PBEsol predicts that a neutral Te vacancy (site 2 of 2) in Ge6S3SeTe2 (space group Pm) (24-atom cell) has a mean outward shift of the defect site's first shell of neighbours of -0.271 Å and a largest shift of a host atom of 1.480 Å.
r²SCAN gives a neutral Pd-on-Ga antisite (Pd_Ga) in MgPdGa (space group I4mm) (cell size N_atoms = 27) a mean outward shift of the defect site's first shell of neighbours of -0.008 Å and a largest shift of a host atom of 0.287 Å.
r²SCAN gives a neutral Zn-on-Ga antisite (Zn_Ga) in IrZnGa₄ (space group I4/mcm) (cell size N_atoms = 24) a mean outward shift of the defect site's first shell of neighbours of -0.013 Å and a largest shift of a host atom of 0.115 Å.
r²SCAN gives a neutral Sn-on-Te antisite (Sn_Te) (site 5 of 6) in SnGe₅Te₆ (space group Cm) (cell size N_atoms = 36) a mean outward shift of the defect site's first shell of neighbours of -0.132 Å and a largest shift of a host atom of 0.200 Å.
r²SCAN gives a neutral Co-on-vanadium antisite (Co_V) in ZrVCo₄ (space group F-43m) (cell size N_atoms = 24) a mean outward shift of the defect site's first shell of neighbours of -0.022 Å and a largest shift of a host atom of 0.063 Å.
r²SCAN predicts that a neutral Ni vacancy (V_Ni) in NiCu₇ (space group P2/m) (cell size N_atoms = 32) has a mean outward shift of the defect site's first shell of neighbours of -0.017 Å and a largest shift of a host atom of 0.029 Å.
HSE06 predicts that a neutral Zn-on-Te antisite (Zn_Te) in CdZnSeTe (space group R3m) (cell size N_atoms = 28) has a mean outward shift of the defect site's first shell of neighbours of -0.217 Å and a largest shift of a host atom of 0.550 Å.
r²SCAN gives a neutral Ti-on-In antisite (Ti_In) in Ti₄ZnInO₂ (space group P-6m2) (cell size N_atoms = 32) a mean outward shift of the defect site's first shell of neighbours of -0.005 Å and a largest shift of a host atom of 0.088 Å.
PBEsol gives a neutral Np vacancy (V_Np) in NpOSe (space group P4/nmm) (cell size N_atoms = 24) a mean outward shift of the defect site's first shell of neighbours of 0.174 Å and a largest shift of a host atom of 0.174 Å.
r²SCAN predicts that a neutral O vacancy (next to 3 Zn) in KNaZn3O4 (space group Cm) (27-atom cell) has a mean outward shift of the defect site's first shell of neighbours of -0.218 Å and a largest shift of a host atom of 0.649 Å.
r²SCAN predicts that a neutral Ga vacancy (V_Ga) (site 1 of 2) in ordered In₀.₂₅Ga₀.₇₅N (space group Pmm2) (cell size N_atoms = 32) has a mean outward shift of the defect site's first shell of neighbours of 0.249 Å and a largest shift of a host atom of 0.303 Å.
PBEsol predicts that a neutral Al-on-Fe antisite (Al_Fe) in TiFe₂Al (space group Fm-3m) (cell size N_atoms = 32) has a mean outward shift of the defect site's first shell of neighbours of 0.087 Å and a largest shift of a host atom of 0.097 Å.
PBEsol gives a neutral Ca vacancy (V_Ca) (site 2 of 2) in Ca₂YAgSe₄ (space group P2/m) (cell size N_atoms = 32) a mean outward shift of the defect site's first shell of neighbours of 0.078 Å and a largest shift of a host atom of 0.654 Å.
r²SCAN predicts that a neutral Pd-on-Sc antisite (Pd_Sc) (8-fold site) in Sc₄PdGa₃ (space group P4/mmm) (cell size N_atoms = 32) has a mean outward shift of the defect site's first shell of neighbours of -0.188 Å and a largest shift of a host atom of 0.222 Å.
PBEsol gives a neutral Rb vacancy (V_Rb) in RbK₃Au₂Sb₂ (space group Pm) (cell size N_atoms = 32) a mean outward shift of the defect site's first shell of neighbours of -0.057 Å and a largest shift of a host atom of 0.606 Å.
r²SCAN predicts that a neutral Zn-on-Mg antisite (Zn_Mg) in ordered Mg₀.₄Zn₀.₆Te (space group I-4m2) (cell size N_atoms = 30) has a mean outward shift of the defect site's first shell of neighbours of -0.110 Å and a largest shift of a host atom of 0.111 Å.
r2SCAN+rVV10 gives a neutral S vacancy (next to 1 Mo and 2 W) in WMoS2Se2 (space group Pmm2) (24-atom cell) a mean outward shift of the defect site's first shell of neighbours of -0.028 Å and a largest shift of a host atom of 0.038 Å.
r²SCAN gives a neutral Cd-on-La antisite in LaPdCd (space group P31m) (27-atom cell) a mean outward shift of the defect site's first shell of neighbours of -0.041 Å and a largest shift of a host atom of 0.108 Å.
r²SCAN predicts that a neutral Co vacancy (V_Co) in MnCo₂Ga₃ (space group P4/mmm) (cell size N_atoms = 24) (remark: doubtful) has a mean outward shift of the defect site's first shell of neighbours of -0.017 Å and a largest shift of a host atom of 0.055 Å.
r²SCAN predicts that a neutral Sn vacancy (V_Sn) (site 3 of 4) in Y₃Sn₇ (space group Cmmm) (cell size N_atoms = 30) has a mean outward shift of the defect site's first shell of neighbours of -0.089 Å and a largest shift of a host atom of 0.357 Å.
r²SCAN predicts that a neutral N vacancy (V_N) (next to 4 Ga) in Ga₄AlN₂As₃ (space group R3m) (cell size N_atoms = 30) has a mean outward shift of the defect site's first shell of neighbours of -0.096 Å and a largest shift of a host atom of 0.806 Å.
r²SCAN predicts that a neutral Pt vacancy (V_Pt) in BaPtSn₃ (space group I4mm) (cell size N_atoms = 25) has a mean outward shift of the defect site's first shell of neighbours of -0.051 Å and a largest shift of a host atom of 0.074 Å.
r²SCAN predicts that a neutral Nb vacancy (V_Nb) (4-fold site) in Nb₅Ga₂Sb (space group I4/mcm) (cell size N_atoms = 32) has a mean outward shift of the defect site's first shell of neighbours of -0.211 Å and a largest shift of a host atom of 0.223 Å.
r²SCAN predicts that a neutral Ca vacancy (V_Ca) (next to 5 Al and 2 Si) in Ca₄Al₃Si (space group Pmm2) (cell size N_atoms = 32) has a mean outward shift of the defect site's first shell of neighbours of 0.016 Å and a largest shift of a host atom of 0.227 Å.